First-principles data

When AlB2-type HfB2 (P6/mmm) is calculated with DFT (PBE), the density of states within about 0.4 eV of the Fermi level is 0.090 states/eV per atom. We ran DFT (PBEsol) on Zr6CN5 (P-3m1) and found that its density of states within about 0.4 eV of the Fermi level is 0.291 states/eV per atom. When Ga substituting for Pt (site 2 of 4) in Pt4Ni4Ge3Si5 (Pm) (25% Ga) is calculated with optB86b-vdW, the density of states within about 0.4 eV of the Fermi level is 0.341 states/eV per atom. We ran PBE+D3(BJ) on a neutral missing S atom in trigonal ordered PtS$_{0.5}$Se$_{1.5}$ (P3m1) (24-atom cell) and found that its density of states within about 0.4 eV of the Fermi level is 0.309 states/eV per atom. We ran PBE+U on tetragonal ReCrO$_{6}$ (P4/mmm) (remark: doubtful) and found that its density of states within about 0.4 eV of the Fermi level is 0.288 states/eV per atom. We ran LAK on a neutral C vacancy (next to 4 Hf and 2 Zr) in Hf5ZrC6 (C2/m) (24-atom cell) and found that its density of states within about 0.4 eV of the Fermi level is 0.175 states/eV per atom. When Y substituting for Ba in BaMg2Zn2Si3 (P-4m2) (1 in 4) is calculated with AM05, the density of states within about 0.4 eV of the Fermi level is 0.206 states/eV per atom. When Nb incorporated on the Ti sublattice (site 3 of 3) in monoclinic ordered Hf$_{0.25}$Ti$_{0.75}$Si (Pm) (16.7% Nb) is calculated with DFT (PBEsol), the density of states within about 0.4 eV of the Fermi level is 0.394 states/eV per atom. We ran DFT (LDA) on N substituting for C in Zr2CS MAX phase (P63/mmc) (1 in 8) and found that its density of states within about 0.4 eV of the Fermi level is 0.236 states/eV per atom. We ran PW91 on a neutral C interstitial in TiWAlC (P-3m1) (32-atom cell) and found that its density of states within about 0.4 eV of the Fermi level is 0.378 states/eV per atom. We ran DFT (PBE) on Ba incorporated on the Sr sublattice (next to 5 P and 1 Sn) in orthorhombic Sr$_{4}$Sn$_{2}$BiSbP$_{4}$ (Fmm2) (1 in 8) and found that its density of states within about 0.4 eV of the Fermi level is 0.319 states/eV per atom. When orthorhombic Nb$_{2}$V$_{2}$CN$_{3}$ (Imm2) is calculated with DFT (r2SCAN) (remark: doubtful), the density of states within about 0.4 eV of the Fermi level is 0.423 states/eV per atom.